According to optB88-vdW//rev-vdW-DF2, the reaction PH2* → PH* + H* on Ru(0001) (remark: not checked against measurements) has a reaction energy for separately adsorbed reactants and products of -0.69 eV.
According to r2SCAN+rVV10//rev-vdW-DF2, the reaction Al(CH3)2Br* → Al(CH3)Br* + CH3* on Mo(111) (remark: this method puts whole depositions too far uphill) has a reaction energy for separately adsorbed reactants and products of 0.04 eV.